First-principles data

compound  space group  case  functional  result
TiCrAlC (titanium chromium aluminum carbide)  P3̄m1, no. 164  (0001) in-plane biaxial strain of +1%  PBE  density of states within about 0.2 eV of the Fermi level 0.472 states/eV per atom; energy relative to the unstrained cell 2.589 meV/atom; mean in-plane stress, positive in tension 3.280 GPa
Ba₂LaCu₂TlO₇  Pmm2, no. 25  uniaxially strained by +1% along [001], zero transverse strain  PBEsol  energy relative to the unstrained cell 0.682 meV/atom; uniaxial stress, positive in tension 1.774 GPa
Na2CO3  C2/m  +2% uniaxial strain along [001]  PBEsol  mean electron effective mass 0.61 m_e
HfSi₂CGe₂  P3m1, no. 156  -  revPBE  formation energy 0.03 eV/atom